Simulation summary

Compound; Space group; Case; Functional; Conductivity mass with 10²⁰ electrons per cm³ at 300 K [mₑ]; Peak power factor with electrons at 300 K for 10 fs [μW/(cm K²)]; Peak power factor with electrons at 300 K for 10 fs along the best axis [μW/(cm K²)]; Conductivity mass with 10²⁰ holes per cm³ at 300 K [mₑ]; Peak power factor with holes at 300 K for 10 fs [μW/(cm K²)]; Peak power factor with holes at 300 K for 10 fs along the best axis [μW/(cm K²)]
Ge2MoN4; P-6m2; temperature: 300, doping: 20; r2SCAN with spin-orbit coupling; 0.61; 7.2; 10.7; 1.77; 4.0; 4.6